Calculated properties

According to HSE06, a palladium dopant on an iridium site (Pd_Ir) (site 4 of 4) in triclinic Ni2Ir8V [No. 2] (1 out of 24) has a density of states within about 0.4 eV of the Fermi level of 0.688 states/eV per atom.

According to SOGGA, a neutral hydrogen self-interstitial (H_i) in orthorhombic Cs4HBr3 [No. 65] (periodic cell with 32 atoms) has a net spin moment of the cell of 0.999 μB and a largest spin moment on one atom of 0.011 μB.

According to r2SCAN, neutral antisite iridium on the rhodium sublattice (Ir_Rh) in monoclinic RhIr3 [No. 12] (periodic cell with 32 atoms) has a mean outward shift of the defect site's first shell of neighbours of -0.002 Å and a largest shift of a host atom of 0.008 Å.

At the PBEsol level, a neutral copper-site vacancy (V_Cu) (10-fold site) in trigonal Cu6CaSb4 [No. 143] (periodic cell with 33 atoms) shows a density of states within about 0.4 eV of the Fermi level of 0.369 states/eV per atom.

According to rVV10, an ultrathin sheet of trigonal Ac2SiBr2 [No. 164] (thickness 1 layer) has an ionization energy of 4.77 eV.

According to PBEsol, the (11-20) surface of Ni5Cu [P-6m2] (4.9 Å film) has a work function of 4.57 eV.

According to EAM (force field), a tetragonal AlAu2Ti5(100) slab [No. 139] (film thickness 4.0 Å) has a surface energy of 1.21 J/m2.

At the r2SCAN+D4 level, Bi2S3 [R-3c] shows an energy of formation of -0.46 eV/atom. In the lab, Bi2S3 (orthorhombic, Pnma) shows a formation enthalpy of -143.1 kJ/mol (298 K).

At the optB86b-vdW level, a neutral phosphorus self-interstitial (P_i) in tetragonal RuMnLaP2 [No. 119] (supercell size: 25 atoms, reference: pure elements) (remark: doubtful: it includes the strain energy of another functional's geometry) shows a defect formation energy of 1.77 eV.

According to MACE-MPA-0 (machine-learned potential), a zinc dopant on a platinum site (Zn_Pt) in L12 AgPt3 [No. 221] (1 out of 24) has a substitution energy of -1.13 eV.

According to r2SCAN, a tungsten dopant on a molybdenum site (W_Mo) in monoclinic Rh4Mo [No. 12] (1 out of 6) has a substitution energy of -0.05 eV.

At the r2SCAN level, ScZrRuCo [P4mm] shows a lattice constant a of 3.210 Å and a lattice constant c of 6.404 Å.

According to MS0, a tetragonal Al5Ni4Nb(101) slab [No. 123] (film thickness 8.4 Å) has a work function of 4.33 eV.

According to PBEsol, tetragonal Nb2CaSrO6 [No. 121] has a density of states within about 0.2 eV of the Fermi level of 0.281 states/eV per atom.

According to vdW-DF3-opt1, cubic AlCuPtTi [No. 216] has a density of states within about 0.4 eV of the Fermi level of 0.448 states/eV per atom.

At the LDA level, a tetragonal LaCaSe2(001) slab [No. 141] (film thickness 17.8 Å) (remark: doubtful) shows a work function of 2.69 eV.